[r2SCAN+rVV10] PdK2Te2 (1 1 0) surface in Immm: ionization energy = 3.77 eV
[DFT (r2SCAN)] Mg3Sc (2 1 1) surface in I-43m: surface energy = 0.94 J/m2
[DFT (LDA)] Au2Ta in I4/mmm, compare: mixture: volume in LDA = 16.61 Å³ per atom, formation energy in LDA = -0.137 eV per atom
[r2SCAN+rVV10] Hg2Rh in P4/mmm: density = 13.37 g/cm³, energy above competing phases = -1 meV/atom, cohesive energy = 2.49 eV/atom, states at Fermi level = 0.30 per eV per atom
[DFT (r2SCAN)] Lu2TiO5 in Cmcm: energy of formation = -3.63 eV/atom
[hybrid DFT (HSE06)] ZrSi3S8 in P21/c: theoretical least direct gap = 1.72 eV, theoretical band gap with spin-orbit coupling = 1.58 eV
[DFT (r2SCAN)] Nb2HfO6 in P42/mnm: bulk modulus = 238 GPa
[r2SCAN+rVV10] Be2InTaN4 in I-42m: volume = 11.0 Å³/atom